First-principles data

With r2SCAN meta-GGA, we obtain for Pb3SnO6 in R-3 (+2% uniaxial strain along [11-20]) a ΔE vs. the undeformed cell of 2.451 meV atom⁻¹ and a uniaxial stress σ (positive in tension) of 2.774 GPa.
Calculations on Mg5S4Te in I-4m2, #119 (-2% (001) biaxial strain) with r2SCAN meta-GGA yield a ΔE vs. the undeformed cell of 3.099 meV atom⁻¹ and a direction-averaged in-plane stress σip (positive for tension) of -1.039 GPa.
With optPBE-vdW, we obtain for Ca3OSi in Imma, #74 (+2% (001) biaxial strain) a ΔE vs. the undeformed cell of 6.557 meV atom⁻¹ and a direction-averaged in-plane stress σip (positive for tension) of 2.512 GPa.
Calculations on AlTe in R-3m, #166 (-0.75% (0001) biaxial strain) with rev-vdW-DF2 yield a ΔE vs. the undeformed cell of 0.912 meV atom⁻¹ and a direction-averaged in-plane stress σip (positive for tension) of -0.633 GPa.
With PET-OMat-S+D3(BJ) (machine-learned potential), we obtain for Bi2OS2 in P4/nmm, #129 (shear strain of +4.5% between the [001] and [100] directions) a ΔE vs. the undeformed cell of 2.054 meV atom⁻¹ and a shearing stress of 0.672 GPa.
Calculations on AsIn4Sb3 in Pmm2, #25 (+2% (001) biaxial strain) with PET-OMat-S (machine-learned potential) yield a ΔE vs. the undeformed cell of 4.285 meV atom⁻¹ and a direction-averaged in-plane stress σip (positive for tension) of 1.015 GPa.
With SevenNet-0 (machine-learned potential), we obtain for hexagonal CoGeMn (-3% axial strain in the [11-20] direction) a ΔE vs. the undeformed cell of 6.570 meV atom⁻¹ and a uniaxial stress σ (positive in tension) of -5.540 GPa.
With MACE-MPA-0 (machine-learned potential), we obtain for wurtzite ZnTe in P63mc (+3.6% shear strain between [11-20] and [0001]) a ΔE vs. the undeformed cell of 2.146 meV atom⁻¹ and a shearing stress of 0.636 GPa.
Calculations on AsBaPt2 in I-42d, #122 (-3% axial strain in the [110] direction) with HSE06 hybrid DFT yield a ΔE vs. the undeformed cell of 2.362 meV atom⁻¹ and a uniaxial stress σ (positive in tension) of -0.940 GPa.
With BLYP, we obtain for CaMgO2 in Pmmn, #59 (+0.8% (001) biaxial strain) a ΔE vs. the undeformed cell of 1.129 meV atom⁻¹ and a direction-averaged in-plane stress σip (positive for tension) of 2.064 GPa.
With PET-MAD-S 1.6 (machine-learned potential), we obtain for Cl2Cs2I2Mg in I4/mmm, #139 (-1.5% axial strain in the [100] direction) a ΔE vs. the undeformed cell of 0.593 meV atom⁻¹ and a uniaxial stress σ (positive in tension) of -0.350 GPa.
Calculations on ceria (CeO2) in Fm-3m (+0.75% uniaxial strain along [001]) with revTPSS yield a ΔE vs. the undeformed cell of 0.619 meV atom⁻¹ and a uniaxial stress σ (positive in tension) of 2.222 GPa.
Calculations on CuLuO2 in R-3m, #166 (+2% (10-10) biaxial strain) with BLYP yield a ΔE vs. the undeformed cell of 8.889 meV atom⁻¹ and a direction-averaged in-plane stress σip (positive for tension) of 4.559 GPa.
Calculations on MgSe2Zn in R3m, #160 (-1.2% (0001) biaxial strain) with r2SCAN meta-GGA yield a ΔE vs. the undeformed cell of 2.507 meV atom⁻¹ and a direction-averaged in-plane stress σip (positive for tension) of -1.336 GPa.
With DFT (PBEsol), we obtain for MgGeN2 in I-42d (-3.6% biaxial strain in the (110) plane) a ΔE vs. the undeformed cell of 26.19 meV atom⁻¹ and a direction-averaged in-plane stress σip (positive for tension) of -9.647 GPa.
With SevenNet-l3i5 (machine-learned potential), we obtain for HfK2O6Te in Fm-3m, #225 (+2.4% axial strain in the [001] direction) a ΔE vs. the undeformed cell of 6.706 meV atom⁻¹ and a uniaxial stress σ (positive in tension) of 6.467 GPa.
With r2SCAN meta-GGA, we obtain for MgCd7SSe7 in P3m1 (-1.5% biaxial strain in the (0001) plane, other dimensions held) a ΔE vs. the undeformed cell of 4.748 meV atom⁻¹ and a direction-averaged in-plane stress σip (positive for tension) of -1.867 GPa.
Calculations on Ta2O5 in Pmmn (-1.5% uniaxial strain along [010]) with DFT (PBEsol) yield a ΔE vs. the undeformed cell of 2.391 meV atom⁻¹ and a uniaxial stress σ (positive in tension) of -3.697 GPa.
With SevenNet-l3i5 (machine-learned potential), we obtain for AlGeNi in F-43m, #216 (uniaxial ε_[110] = +2.4%, ε⊥ = 0) a ΔE vs. the undeformed cell of 4.225 meV atom⁻¹ and a uniaxial stress σ (positive in tension) of 3.717 GPa.
Calculations on Cu2CdSiSTe2Se in Cm (+3.6% shear strain between [100] and [010]) with DFT (PBEsol) yield a ΔE vs. the undeformed cell of 1.433 meV atom⁻¹ and a shearing stress of 0.540 GPa.
With HSE06 hybrid DFT, we obtain for Ga2PSb in R3m, #160 (+2.4% biaxial strain in (0001), no Poisson relaxation) a ΔE vs. the undeformed cell of 13.58 meV atom⁻¹ and a direction-averaged in-plane stress σip (positive for tension) of 3.497 GPa.
Calculations on rock-salt BaTe (+3% (110) biaxial strain) with DFT (PBEsol) yield a ΔE vs. the undeformed cell of 12.81 meV atom⁻¹ and a direction-averaged in-plane stress σip (positive for tension) of 1.611 GPa.
With r2SCAN+D3(BJ), we obtain for ZrTiSnS6 in P3m1 (-2% uniaxial strain along [11-20]) a ΔE vs. the undeformed cell of 3.815 meV atom⁻¹ and a uniaxial stress σ (positive in tension) of -2.876 GPa.
With SevenNet-0 (machine-learned potential), we obtain for AlCaGaS2Se2 in P2_1, #4 (+0.8% (010) biaxial strain) a ΔE vs. the undeformed cell of 0.932 meV atom⁻¹ and a direction-averaged in-plane stress σip (positive for tension) of 0.732 GPa.
Calculations on BaF6W in Fm-3m, #225 (-2% axial strain in the [001] direction) with vdW-DF3-opt1 yield a ΔE vs. the undeformed cell of 3.900 meV atom⁻¹ and a uniaxial stress σ (positive in tension) of -2.792 GPa.
Calculations on wurtzite ZnO in P63mc (-1% biaxial strain in the (10-10) plane) with Tersoff (force field) yield a ΔE vs. the undeformed cell of 1.368 meV atom⁻¹ and a direction-averaged in-plane stress σip (positive for tension) of -1.784 GPa.
With MACE-MPA-0 (machine-learned potential), we obtain for CSi7 in Amm2, #38 (-3% biaxial strain in (010), no Poisson relaxation) a ΔE vs. the undeformed cell of 18.03 meV atom⁻¹ and a direction-averaged in-plane stress σip (positive for tension) of -5.725 GPa.
With DFT-LDA, we obtain for Ga2At3 in I41/amd (+1.5% biaxial strain in the (110) plane) a ΔE vs. the undeformed cell of 1.576 meV atom⁻¹ and a direction-averaged in-plane stress σip (positive for tension) of 0.464 GPa.
Calculations on Al4P3As in P-4m2 (+2% biaxial strain in the (001) plane) with MACE-MPA-0 (machine-learned potential) yield a ΔE vs. the undeformed cell of 5.912 meV atom⁻¹ and a direction-averaged in-plane stress σip (positive for tension) of 2.197 GPa.
With PBEsol+D3(BJ), we obtain for double perovskite GeLa2MgO6 (uniaxial ε_[11-20] = +3%, ε⊥ = 0) a ΔE vs. the undeformed cell of 8.770 meV atom⁻¹ and a uniaxial stress σ (positive in tension) of 8.463 GPa.
With N12, we obtain for CdSnPAs in I212121 (-1% biaxial strain in the (100) plane) a ΔE vs. the undeformed cell of 1.503 meV atom⁻¹ and a direction-averaged in-plane stress σip (positive for tension) of -0.832 GPa.
Calculations on AsCu3S4 in P-43m, #215 (+2.4% (001) biaxial strain) with PET-OMAD-S (machine-learned potential) yield a ΔE vs. the undeformed cell of 4.679 meV atom⁻¹ and a direction-averaged in-plane stress σip (positive for tension) of 1.742 GPa.